monoclinic Ge1 Rb2 S3 (C2/m, no. 12), +1.5% biaxial strain in the (001) plane; AM05; theoretical smallest direct gap: 2.198 eV
rhombohedral C2 Ca1 K2 O6 (R-3m, no. 166); HSE06@PBE; theoretical smallest direct gap: 6.148 eV
orthorhombic indium gallium selenide InGaSe₂ (I222, no. 23), +2% biaxial strain in the (001) plane, other dimensions held; HSE06@PBE; theoretical smallest direct gap: 0.692 eV
tetragonal cadmium mercury selenide CdHgSe₂ (P-4m2, no. 115); PBE0; theoretical smallest direct gap: 1.196 eV
orthorhombic B2 Ga1 N3 (Imm2, no. 44); rSCAN; theoretical smallest direct gap: 3.672 eV
ZrTiSn2S8, sheet, +1.5% biaxial strain in its plane; DFT-HSE06; theoretical smallest direct gap: 1.069 eV
CaPbTi2O6 (P4/mmm), on the lattice of CaPbHf2O6; DFT-r2SCAN; theoretical smallest direct gap: 2.104 eV
rhombohedral lanthanum bismuth aluminum oxide LaBiAl₂O₆ (R3, no. 146); DFT-r2SCAN; theoretical smallest direct gap: 3.745 eV